Calculated properties

crystal, method, remark, 298 K reaction enthalpy [eV]
the reaction MoH2(EtCp)2(g) + 4 H2(g) → Mo(s) + 7 C2H4(g), ωB97M-V with measured sublimation enthalpies, this method missed its lab check, 1.86